DFT results

Within PBEsol, RuPu (Pm-3m) (+0.8% uniaxial strain along [110]) (remark: doubtful) is found to have a lowest optical phonon frequency at Γ (imaginary shown as negative) of 122.0 cm^-1.
Within PET-OMat-S (machine-learned potential), Li3AgI4 (Amm2) is found to have a lowest optical phonon frequency at Γ (imaginary shown as negative) of 21.93 cm^-1.
Within PBEsol, PbGaKS₄ (I-4) is found to have a lowest optical phonon frequency at Γ (imaginary shown as negative) of 60.98 cm^-1.
Within HSE06, TaPd2Cu (I4/mmm) is found to have a lowest optical phonon frequency at Γ (imaginary shown as negative) of 140.3 cm^-1.
NbTaAg₂O₆ (R3) was studied in MACE-MPA-0 (machine-learned potential), where its lowest optical phonon frequency at Γ (imaginary shown as negative) equals 60.54 cm^-1.
Within r2SCAN, InHfZr2N4 (P2/m) is found to have a lowest optical phonon frequency at Γ (imaginary shown as negative) of 71.23 cm^-1.
SnSr₃Te₄ (Pmm2) was studied in PET-OMat-S (machine-learned potential), where its lowest optical phonon frequency at Γ (imaginary shown as negative) equals 30.20 cm^-1.
iridium diboride (IrB₂) (Pmmn) was studied in PET-OMat-S (machine-learned potential), where its lowest optical phonon frequency at Γ (imaginary shown as negative) equals 76.76 cm^-1.